Calculated properties

transition-state theory on r2SCAN+rVV10 (no better than guessing on published processes) predicts that the initial uptake of MoCl5 after the inhibitor butanal (100 Pa; a full layer wherever it stays) on bare Mo(110) versus AlN(0001), with NH2 on three in four of the top Al atoms and NH3 on the rest (precursor at 10 Pa) (remark: this method missed its lab check on sticking probabilities; first steps on ideal surfaces, not a film's selectivity; the limits are for a further step that takes 1 s or no time; this approach missed its lab check on selectivity; uptake on AlN is rough; uptake on Mo(110) is rough) has a lower bound on log10(r_uptake on Mo(110) / r_uptake on AlN) at 400 °C of 0.9, a lower bound on log10(r_uptake on Mo(110) / r_uptake on AlN) at 550 °C of -1.6, an upper bound for the uptake rate on Mo(110) relative to that on AlN, as log10, at 400 °C of 2.1 and an upper bound for the uptake rate on Mo(110) relative to that on AlN, as log10, at 550 °C of 1.8.